Crystal  Space group  Case  Functional  Outward displacement from the bulk site [Å]  Lateral displacement from the bulk site [Å]  Bader charge [e]  Shortest Mo-C distance [Å]
MoC  P-6m2  (11-20) surface, WC-type structure, relaxed 1×1 slab of 16.0 Å, cut between atomic planes spaced 1.46 Å, each face terminated by Mo and C, for the Mo atom farthest out  DFT-r2SCAN  -0.10  0.07  1.06  2.024